Calculated properties

DFT (r2SCAN) gives the (110) surface of Cd2OSe (Cmc21) (7.2 Å film) (remark: doubtful: the cells may differ in a second way, such as a distortion that only some of them made, so their differences needn't come from the stated change) a surface energy of 0.3 J/m².

DFT-PBEsol gives the (10-10) facet of hexagonal InCu5 (P-62m) (t_film = 4.0 Å) a surface energy of 1.7 J/m².